[SevenNet-l3i5 (machine-learned potential)] tetragonal ordered ZnS0.8Te0.2 in I-4m2, (100) surface plane, 7.9 Å thick: surface energy σ = 0.33 J/m²
[PBE] ZnSnO3 in C2/m, (001) surface, 18.0 Å film: surface energy σ = 0.57 J/m²
[PBE] orthorhombic TaWO4 in Cmmm, (100) surface plane, 3.5 Å thick (remark: doubtful: it includes the strain energy of another functional's geometry): surface energy σ = 1.29 J/m²
[PET-MAD-S 1.6 (machine-learned potential)] trigonal InGaNAs in P3m1, (11-20) surface plane, 5.7 Å thick: surface energy σ = 0.71 J/m²
[PBEsol] trigonal CoNi2Si6 in P-3m1, (11-20) surface plane, 3.8 Å thick: surface energy σ = 1.65 J/m²
[r2SCAN+rVV10] WZ indium arsenide, (10-10) surface plane, 14.9 Å thick (remark: doubtful: it includes the strain energy of another functional's geometry): surface energy σ = 0.61 J/m²; vs lab value: InAs (F-43m): surface energy 0.43 J/m² (single crystal, (110) face, indentation)
[PBE] orthorhombic AuCuSn2 in Imm2, (010) surface plane, 5.3 Å thick: surface energy σ = 0.87 J/m²
[SevenNet-l3i5+D3(BJ) (machine-learned potential)] cubic magnesium oxide in Fm-3m, (110) surface plane, 18.0 Å thick: surface energy σ = 2.60 J/m²; vs lab value: MgO (Fm-3m): mean surface energy 1 J/m² (298 K, in vacuum)
[PET-MAD-S 1.6 (machine-learned potential)] orthorhombic Nb3CN2 in Immm, (001) surface plane, 18.8 Å thick: surface energy σ = 1.99 J/m²
[PET-OMat-S (machine-learned potential)] trigonal PtSeTe in P3m1, (11-20) surface plane, 9.8 Å thick: surface energy σ = 0.81 J/m²
[PET-OMat-S (machine-learned potential)] Sb2SeTe2 in Pm, (010) surface, 10.5 Å film: surface energy σ = 0.34 J/m²
[PBE] Sn2SeTe in R-3m, (11-20) surface, 6.5 Å film (remark: doubtful: it includes the strain energy of another functional's geometry): surface energy σ = 0.38 J/m²
[WC] beta-tin in I41/amd, (100) surface plane, 14.5 Å thick (remark: doubtful: it includes the strain energy of another functional's geometry): surface energy σ = 0.52 J/m²; vs lab value: Sn (I41/amd): mean surface energy 0.68 J/m² (solid at melting point)
[r²SCAN] monoclinic TaNb3AsP3 in Cm, (010) surface plane, 6.7 Å thick (remark: doubtful: it includes the strain energy of another functional's geometry): surface energy σ = 2.61 J/m²
[PET-OMat-S (machine-learned potential)] w-boron nitride, (11-20) surface plane, 3.8 Å thick: surface energy σ = 2.52 J/m²
[PBE] CsCl-type LaZn in Pm-3m, (110) surface plane, 8.0 Å thick: surface energy σ = 0.76 J/m²
[PET-OMat-S (machine-learned potential)] cubic NiCu in Pm-3m, (110) surface plane, 9.8 Å thick: surface energy σ = 1.87 J/m²
[PBE+D3(BJ)] Li3As in P6/mmm, (11-20) surface, 11.3 Å film: surface energy σ = 0.78 J/m²
[r²SCAN] rhombohedral HfZrCO in R3m, (11-20) surface plane, 6.5 Å thick (remark: doubtful: it includes the strain energy of another functional's geometry): surface energy σ = 2.85 J/m²
[PBEsol] CaMgO4 in P21/c, (001) surface, 7.7 Å film: surface energy σ = 0.70 J/m²
[r²SCAN] orthorhombic PtNiZn2 in Pmmm, (110) surface plane, 10.7 Å thick (remark: doubtful: it includes the strain energy of another functional's geometry): surface energy σ = 1.52 J/m²
[r²SCAN] marcasite iron ditelluride, (001) surface plane, 3.8 Å thick (remark: doubtful: it includes the strain energy of another functional's geometry): surface energy σ = 0.83 J/m²
[PET-OMAD-S (machine-learned potential)] orthorhombic W3GeSi5 in Fmm2, (100) surface plane, 6.8 Å thick: surface energy σ = 2.18 J/m²
[PET-MAD-S 1.6 (machine-learned potential)] L10 PdAu in P4/mmm, (110) surface plane, 10.0 Å thick: surface energy σ = 1.36 J/m²
[PBE+D3] tetragonal ordered Ga0.5Al0.5Sb in P-4m2, (100) surface plane, 6.5 Å thick (remark: doubtful: it includes the strain energy of another functional's geometry): surface energy σ = 0.69 J/m²
[MACE-MPA-0 (machine-learned potential)] PtCu5 in C2/m, (100) surface, 12.9 Å film: surface energy σ = 1.26 J/m²
[PBEsol] rhombohedral Na2HCl in R-3m, (11-20) surface plane, 3.7 Å thick: surface energy σ = 0.28 J/m²
[MACE-MPA-0 (machine-learned potential)] Na3As-type sodium phosphide, (0001) surface plane, 4.4 Å thick: surface energy σ = 0.34 J/m²
[r2SCAN+D3(BJ)] monoclinic ordered Zr0.5Ti0.5O2 in C2/m, (110) surface plane, 11.0 Å thick (remark: doubtful: it includes the strain energy of another functional's geometry): surface energy σ = 0.99 J/m²
[PBEsol] KO4Br in I41/a, (001) surface, 13.0 Å film: surface energy σ = 0.11 J/m²
[PBEsol] cubic iron in Fm-3m, (110) surface plane, 6.0 Å thick (remark: doubtful): surface energy σ = 3.62 J/m²; vs lab value: Fe (phase not stated): mean surface energy 1.95 J/m² (crystal-vapor)
[PBE] NiAs-type chromium antimonide, (10-10) surface plane, 13.9 Å thick: surface energy σ = 0.91 J/m²